Calculated properties

monoclinic Pb₃Ti₂SnO₉ [Pm], under uniaxial strain of +0.8% in the [010] direction
functional: DFT (PBE)
remark: doubtful
effective mass of electrons: 1.43 m_0

trigonal Ge₂SbGaTe₅ [P3m1]
functional: rev-vdW-DF2
volume: 28.4 Å³ per atom

double perovskite Ba₂CoReO₆
functional: SevenNet-0 (machine-learned potential)
polycrystalline shear modulus in the Voigt-Reuss-Hill approximation: 31.27 GPa
E_VRH: 85.01 GPa
Poisson's ratio (Hill): 0.359
longitudinal acoustic velocity (polycrystalline average): 4.378 km s⁻¹
polycrystalline shear wave velocity: 2.051 km s⁻¹
θ_D from the mean sound velocity: 286.9 K

trigonal ZrTa₂C₃ [P3̄m1], +2.4% (0001) biaxial strain
functional: DFT (r2SCAN)
lattice parameter along the a axis: 3.290 Å
cell length c: 15.51 Å
volumetric mass density: 11.18 g/cm^3
average nearest-neighbor distance: 2.286 Å
minimum distance from Zr to its nearest neighbors: 2.338 Å
distance from Zr to its farthest first-shell neighbor: 2.355 Å